| crystal | symmetry | case | theory | result |
|---|---|---|---|---|
| monoclinic LiN$_{3}$ | C2/m | hole self-trapping | r²SCAN | self-trapping energy 0.56 eV; trap level above the valence band edge 1.48 eV; lattice deformation energy 0.92 eV; hopping activation energy E$_{a}$ 0.05 eV |
| cubic CdTe$_{4}$Zn$_{3}$ | P-43m | Te$_\text{i}$ migration, path: the easiest | r2SCAN+rVV10 on a learned potential's paths | migration energy barrier 0.05 eV |
| KU2Se6 | Immm | (011) surface, ending in Se over U | r2SCAN+rVV10 | outward shift δz of outer Se atoms with respect to mid-slab -0.14 Å |
| orthorhombic Al$_{4}$O$_{7}$Sn | Pmn2$_{1}$ | interstitial H atom | HSE06 | (+1/−1) defect level above the top of the valence band 3.34 eV; (+1/−1) defect level below the bottom of the conduction band 1.33 eV |